Computed values

We ran RPBE on diffusion of the W self-interstitial along the (112)[1-10] symmetric tilt grain boundary in C11b WSi2 (remark: not checked against measurements) and found that its segregation energy referenced to the identical defect in bulk WSi$_2$ (negative values favor segregation) is -6.11 eV. We ran PBEsol on diffusion of the W self-interstitial along the coincidence interface of tetragonal WSi2(110) with N-terminated TiN(111) (matched at 4:9 surface cells, rotated by 0.2°, TiN strained by 1.2% and 0.4%) (remark: the same calculation in r2SCAN missed its lab check; an idealized interface) and found that its segregation energy referenced to the identical defect in bulk WSi$_2$ (negative values favor segregation) is -9.09 eV.